We ran rev-vdW-DF2 on SiH3CH3 adsorbed on Si-terminated IrSi(011) (axes b < a < c) precovered with 2.5 CH2CHCH2 per nm² (1.57 nm² surface supercell) and found that its C-H bond length within the adsorbate is 1.10 Å, its C-Si bond length within the adsorbate is 1.88 Å and its longest Si-H bond length within the adsorbate is 1.50 Å.
When Rh(CH₂CHCH₂)₃ on CH₂CHCH₂/Rh(111) at a precoverage of 1.9 CH₂CHCH₂/nm² (1.57 nm² surface supercell) is calculated with rev-vdW-DF2, the C-H bond length within the adsorbate is 1.29 Å.
We ran rev-vdW-DF2 on Ir(100) with adsorbed CH₄ and found that its C-H bond length within the adsorbate is 1.10 Å.
When CH₄ on Al/Co-terminated CoAl(110) in the presence of preadsorbed AlCl (4.4 × 10¹⁴ cm⁻²) (0.91 nm² surface supercell) is calculated with rev-vdW-DF2 (remark: the program warned about an electronic state), the C-H bond length within the adsorbate is 1.10 Å.
We ran rev-vdW-DF2 on CH₃OH adsorbed on the Mo(110) surface precovered with 8.9 × 10^14 Cl atoms/cm² (1.12 nm² surface supercell) and found that its C-H bond length within the adsorbate is 1.10 Å, its C-O bond length within the adsorbate is 1.43 Å and its O-H bond length within the adsorbate is 0.97 Å.